Simulation summary

rutile-type TiO2 with 1 substitutional Mg on the Ti sublattice and 1 vacancy on the O sublattice per 8-formula-unit cell, single-domain epitaxial (110) film at 0 K, biaxial strain of -2%, fixed cell, most stable of the arrangements tested, Cm phase, ideal rutile frame with a ≤ b / PBEsol (remark: the same calculation in r2SCAN+rVV10 missed its lab check; for one orientation of the dopants; the cell is polar, so this may be a frozen ferroelectric's response; undoped rutile TiO2 comes out much too soft) / Tr(ε_static)/3 51.0 / static εr perpendicular to the film surface 74.2 / static k-value in the a direction 52.9 / static permittivity in the b direction 52.9 / static permittivity parallel to the c axis 47.1
Ge-doped monoclinic Hf0.5Zr0.5O2 (P21/c) with 6.25% of cation sites doped and uncompensated O vacancies on 3.12% of O sites, zero stress, one Hf15Zr15Ge2O62 special quasirandom structure (SQS) / r2SCAN (remark: not checked against measurements) / εr^S (static, mean) 19.3 / mean optical dielectric constant 4.80 / smallest principal value of εr^S (static) 16.7 / intermediate principal low-frequency dielectric constant at constant strain, ionic plus electronic 19.9 / largest eigenvalue of the static dielectric tensor at fixed strain 21.3
rutile TiO2 with 2 Al for Ti and 1 O vacancy in 8 formula units, lowest arrangement found, (110) film clamped to the lattice of MoO2, space group P1, the ideal rutile cell's axes a ≤ b, single domain at 0 K and fixed strain / LDA (remark: the same calculation in r2SCAN+rVV10 missed its lab check; the cell is polar, so this may be a frozen ferroelectric's response; undoped rutile TiO2 comes out much too soft) / Tr(ε_static)/3 49.1 / static εr perpendicular to the film surface 58.3 / static k-value in the a direction 42.7 / static permittivity in the b direction 44.7 / static permittivity parallel to the c axis 59.8
perovskite CaZrO3, (001) film at +1% biaxial strain, space group P21/m, pseudocubic axes a ≤ b, single domain at 0 K and fixed strain / r2SCAN+rVV10 with PBEsol's Born charges and ε∞ (remark: not checked against measurements) / Tr(ε_static)/3 42.3 / static εr perpendicular to the film surface 27.5 / static k-value in the a direction 34.2 / static permittivity in the b direction 65.2 / static permittivity parallel to the c axis 27.5
tetragonal (P42/nmc) HfO2 doped with 18.8 at.% Ge (cation basis), zero stress, one Hf26Ge6O64 special quasirandom structure (SQS) / r2SCAN (remark: the same calculation in r2SCAN+rVV10 missed its lab check; the tetragonal cell is distorted, and is tetragonal only on average) / εr^S (static, mean) 26.1 / smallest principal value of εr^S (static) 16.3 / intermediate principal low-frequency dielectric constant at constant strain, ionic plus electronic 25.5 / largest eigenvalue of the static dielectric tensor at fixed strain 36.4
Y-substituted polar orthorhombic Hf0.5Zr0.5O2 with Y on 12.5% of cation sites and 3.12% of the O sites vacant to compensate it, (111) film, in-plane biaxial strain +2%, a single quasi-random Hf14Zr14Y4O62 configuration / r2SCAN+rVV10 (remark: not checked against measurements; the polar phase is strongly distorted; linear only in small fields) / εr^S (static, mean) 30.7 / static dielectric constant normal to the film at fixed strain 27.8 / long-axis (a) static dielectric constant, strain-clamped 23.8 / b-axis static k value at fixed strain 28.2 / static dielectric tensor component ε33 at fixed strain, with 3 along the polar axis c 40.0
tetragonal (P42/nmc) HfO2 with Ce on 12.5% of the cation sites, stress-free, one quasi-random Hf28Ce4O64 cell / LDA (remark: the same calculation in r2SCAN+rVV10 missed its lab check; the tetragonal cell is distorted, and is tetragonal only on average) / εr^S (static, mean) 26.8 / smallest principal value of εr^S (static) 23.8 / intermediate principal low-frequency dielectric constant at constant strain, ionic plus electronic 27.7 / largest eigenvalue of the static dielectric tensor at fixed strain 28.9
P21/c monoclinic phase of ZrO2 with B dopants at 6.25% of cation sites and charge-neutralizing O vacancies at 1.56% of sites, zero stress, one Zr30B2O63 special quasirandom structure (SQS) / HSE06 / εr^S (static, mean) 18.3 / smallest principal value of εr^S (static) 16.3 / intermediate principal low-frequency dielectric constant at constant strain, ionic plus electronic 18.8 / largest eigenvalue of the static dielectric tensor at fixed strain 20.0
lanthanum and silicon co-doped monoclinic ZrO2 (P21/c) on 6.25% and 3.12% of cation sites respectively, with 1.56% of O sites vacant for charge compensation, zero stress, one Zr29La2SiO63 special quasirandom structure (SQS) / PBEsol / εr^S (static, mean) 21.1 / smallest principal value of εr^S (static) 17.8 / intermediate principal low-frequency dielectric constant at constant strain, ionic plus electronic 21.5 / largest eigenvalue of the static dielectric tensor at fixed strain 24.1
tetragonal (P42/nmc) ZrO2 with Gd on 6.25% of the cation sites and compensating vacancies on 1.56% of the O sites, clamped to the polar phase's (111) plane at -3% biaxial strain, in its own lowest orientation, one quasi-random Zr30Gd2O63 cell / LDA (remark: the same calculation in r2SCAN+rVV10 missed its lab check) / εr^S (static, mean) 29.5 / static ε^S33 in the film frame, fourfold axis at ~55° to the film normal 31.5 / smallest principal value of εr^S (static) 21.4 / intermediate principal low-frequency dielectric constant at constant strain, ionic plus electronic 32.4 / largest eigenvalue of the static dielectric tensor at fixed strain 34.7
tetragonal (P42/nmc) HfO2 with P on 12.5% of the cation sites and compensating vacancies on 3.12% of the cation sites, stress-free, one quasi-random Hf27P4O64 cell / LDA (remark: the same calculation in r2SCAN+rVV10 missed its lab check; the tetragonal cell is distorted, and is tetragonal only on average) / εr^S (static, mean) 26.4 / smallest principal value of εr^S (static) 18.1 / intermediate principal low-frequency dielectric constant at constant strain, ionic plus electronic 28.9 / largest eigenvalue of the static dielectric tensor at fixed strain 32.4
rock-salt MgO with 1 Be for Mg in 16 formula units, (111) film at -1% biaxial strain, space group Cm, pseudocubic axes a ≤ b ≤ c, single domain at 0 K and fixed strain / PBEsol (remark: the same calculation in r2SCAN+rVV10 missed its lab check; r2SCAN+rVV10 misses the rise in permittivity seen in real (Be,Mg)O films) / Tr(ε_static)/3 10.2 / static εr perpendicular to the film surface 10.8 / static k-value in the a direction 10.1 / static permittivity in the b direction 10.1 / static permittivity parallel to the c axis 10.4
tetragonal (P42/nmc) Hf0.5Zr0.5O2 doped with 3.12 at.% Te (cation basis), zero stress, one Zr16Hf15TeO64 special quasirandom structure (SQS) / r2SCAN (remark: the same calculation in r2SCAN+rVV10 missed its lab check; functionals disagree widely) / εr^S (static, mean) 86.6 / smallest principal value of εr^S (static) 18.3 / intermediate principal low-frequency dielectric constant at constant strain, ionic plus electronic 106.7 / largest eigenvalue of the static dielectric tensor at fixed strain 134.7
tetragonal (P42/nmc) Hf0.5Zr0.5O2 with Ge on 6.25% of the cation sites, clamped to the polar phase's (001) plane at -2% biaxial strain, in its own lowest orientation, one quasi-random Hf15Zr15Ge2O64 cell / r2SCAN+rVV10 (remark: this method missed its lab check) / εr^S (static, mean) 38.6 / static permittivity normal to the film at fixed strain, with its fourfold axis in the film's plane 52.5 / smallest principal value of εr^S (static) 18.8 / intermediate principal low-frequency dielectric constant at constant strain, ionic plus electronic 43.7 / largest eigenvalue of the static dielectric tensor at fixed strain 53.3
HfO2 in the tetragonal P42/nmc structure with Sr replacing 3.12% of the cations, charge-balanced by vacancies on 1.56% of the O sites, epitaxially strained to the (111) plane of the polar phase at +2% biaxial strain, in its own lowest-energy orientation, single Hf31SrO63 SQS / PBEsol (remark: the same calculation in r2SCAN+rVV10 missed its lab check; the tetragonal cell is distorted, and is tetragonal only on average) / εr^S (static, mean) 29.7 / static ε^S33 in the film frame, fourfold axis at ~55° to the film normal 27.2 / smallest principal value of εr^S (static) 20.9 / intermediate principal low-frequency dielectric constant at constant strain, ionic plus electronic 28.6 / largest eigenvalue of the static dielectric tensor at fixed strain 39.5
P21/c monoclinic phase of HfO2 with Yb dopants at 12.5% of cation sites and charge-neutralizing O vacancies at 3.12% of sites, zero stress, one Hf28Yb4O62 special quasirandom structure (SQS) / r2SCAN+rVV10 / εr^S (static, mean) 16.4 / smallest principal value of εr^S (static) 14.0 / intermediate principal low-frequency dielectric constant at constant strain, ionic plus electronic 17.0 / largest eigenvalue of the static dielectric tensor at fixed strain 18.4